Calculated properties

Task: estimate the WC result for ordered Sn0.75Si0.25C (P-43m).
Answer: hole mass (harmonic mean over directions) 0.504 m_e

Task: estimate the LAK result for CsBa2PBr2 (P-6m2) (remark: doubtful).
Answer: hole mass (harmonic mean over directions) 3.550 m_e

Q: What does DFT-PBE give for ordered Cs0.5Rb0.5Cl (P4/mmm) (-1% equibiaxial strain in (001)) (remark: doubtful)?
A: The hole mass (harmonic mean over directions) is 1.661 m_e.

Task: estimate the DFT-PBEsol result for HfZrO4 (Pmmn) (-2% biaxial strain in the (001) plane).
Answer: hole mass (harmonic mean over directions) 1.137 m_e, energy relative to the unstrained cell 17.35 meV/atom and mean in-plane stress, positive in tension -12.63 GPa

Task: estimate the GLLB-SC result for NbCu3Se2S2 (Cmm2) (-1% equibiaxial strain in (001)).
Answer: hole mass (harmonic mean over directions) 0.647 m_e

Q: What does DFT-PBEsol give for K2NaAlF6 (Fm-3m) (-2% biaxial strain in the (111) plane) (remark: doubtful)?
A: The hole mass (harmonic mean over directions) is 3.513 m_e.

Task: estimate the GLLB-SC result for Mg2ZnO3 (P-3m1).
Answer: hole mass (harmonic mean over directions) 1.237 m_e

Q: What does DFT (LDA) give for ordered Mg0.5Hg0.5Se (Pm) (under biaxial strain of +1% in the (001) plane, other dimensions fixed)?
A: The hole mass (harmonic mean over directions) is 0.471 m_e.

Q: What does optB88-vdW give for Sn3GeSe4 (Pm) (-0.5% biaxial strain in the (001) plane)?
A: The hole mass (harmonic mean over directions) is 0.313 m_e, the energy relative to the unstrained cell is 0.384 meV/atom and the mean in-plane stress, positive in tension is -0.435 GPa.

Task: estimate the LAK result for HfGeSi2O8 (I-4m2) (-3% equibiaxial strain in (001)).
Answer: hole mass (harmonic mean over directions) 1.729 m_e

Q: What does GFN1-xTB (tight binding) give for AlB3N3P (Imm2) (external pressure of 1.5 GPa)?
A: The hole mass (harmonic mean over directions) is 1.047 m_e.

Task: estimate the DFT-PBEsol result for Al2InAs2Sb (Imm2) (-2% axial strain in the [001] direction).
Answer: hole mass (harmonic mean over directions) 0.124 m_e

Task: estimate the DFT-PBEsol result for magnesium germanium nitride (MgGeN2) (R3m) (remark: doubtful: the gap is so narrow that the bands may be inverted).
Answer: hole mass (harmonic mean over directions) 0.288 m_e

Q: What does DFT (LDA) give for perovskite magnesium metagermanate (remark: doubtful)?
A: The hole mass (harmonic mean over directions) is 1.617 m_e.

When ZnO (P63mc) is measured, the hole mass is 0.59 m_e (overall value).
Q: What does DFT-PBE give for B1 zinc oxide (remark: doubtful)?
A: The hole mass (harmonic mean over directions) is 0.795 m_e.

Q: What does DFT-PBEsol give for GeSiN2O (Cm) (remark: doubtful)?
A: The hole mass (harmonic mean over directions) is 2.857 m_e.

Q: What does r²SCAN+D4 give for LAO (LaAlO3) (Imma) (under biaxial strain of +3.6% in the (001) plane, other dimensions fixed) (remark: doubtful)?
A: The hole mass (harmonic mean over directions) is 1.718 m_e.

Task: estimate the mBJ result for chalcopyrite magnesium silicon phosphide (+1.5% equibiaxial strain in (001)).
Answer: hole mass (harmonic mean over directions) 0.420 m_e

Task: estimate the DFT-PBEsol result for HfSn5N8 (F-43m) (remark: doubtful).
Answer: hole mass (harmonic mean over directions) 0.878 m_e

Task: estimate the DFT (LDA) result for YTaO4 (P21).
Answer: hole mass (harmonic mean over directions) 1.820 m_e

In the lab, unstrained ZnS (phase not stated) shows a hole mass of 0.59 m_e.
Task: estimate the PBEsol+U result for 4H-zinc sulphide (under biaxial strain of +1.5% in the (0001) plane, other dimensions fixed).
Answer: hole mass (harmonic mean over directions) 0.395 m_e

Task: estimate the DFT-PBEsol result for SrH4As2O8 (P-1) (remark: doubtful).
Answer: hole mass (harmonic mean over directions) 8.146 m_e

Task: estimate the WC result for ScTaO4 (P-4m2).
Answer: hole mass (harmonic mean over directions) 1.143 m_e

Q: What does DFT-r2SCAN give for ordered W0.75Mo0.25S1.75Se0.25 (P3m1) (-1.5% axial strain in the [1-100] direction)?
A: The hole mass (harmonic mean over directions) is 0.835 m_e.